Calculated properties

[HSE06] CsGaSe2 [C2/c]: calculated direct gap Eg,dir = 3.541 eV, orientationally averaged effective hole mass (harmonic average) = 1.390 m_e
[MN15] MgGa2HfO6 [R3]: calculated direct gap Eg,dir = 7.645 eV
[HSE06] MgHfO3 [R3c]: calculated direct gap Eg,dir = 6.933 eV
[HSE06] ordered Ga0.5Al0.5As [Pmm2]: calculated direct gap Eg,dir = 2.018 eV
[PBEsol0] ZnSe [P3m1], in the unit cell of ZnS: calculated direct gap Eg,dir = 3.675 eV; vs experiment: unstrained ZnSe (cubic, F-43m): band gap = 2.67 eV (300 K)
[HSE12s] CaZnP [C2/m]: calculated direct gap Eg,dir = 1.294 eV, orientationally averaged effective hole mass (harmonic average) = 0.725 m_e, VRH shear modulus G = 33.87 GPa, Hill-averaged Young's modulus = 85.43 GPa, Poisson's ratio (Voigt–Reuss–Hill average) = 0.261, longitudinal sound velocity vl (polycrystalline) = 5.467 km s⁻¹
[HSE06] RbKZnSn [P2_1/m]: calculated direct gap Eg,dir = 0.922 eV
[HSE06] SbAsP6 [R3]: calculated direct gap Eg,dir = 1.570 eV
[HSE06] NaInSe2 [C2], in the unit cell of NaInS2: calculated direct gap Eg,dir = 2.287 eV
[PBEsol] Y2Zn2AsSbO2 [P4mm], in the unit cell of La2Zn2AsSbO2: calculated direct gap Eg,dir = 0.514 eV
[HSE06] Mg4Zn2S4TeSe [Cm]: calculated direct gap Eg,dir = 3.528 eV
[B1WC] Cs2MoO2S2 [C2/c], (001)-plane biaxial strain: -3.6%, cell clamped out of plane: calculated direct gap Eg,dir = 3.446 eV